First-principles data

Crystal  Symmetry  Functional  Bulk modulus B [GPa]
V<sub>2</sub>Mo<sub>5</sub>  No. 12  r²SCAN  253
ZrNiAu  No. 107  r²SCAN  162
K<sub>5</sub>Ti<sub>3</sub>F<sub>14</sub>  No. 128  r2SCAN+U  32
La<sub>2</sub>Ni<sub>2</sub>In  No. 127  r²SCAN  67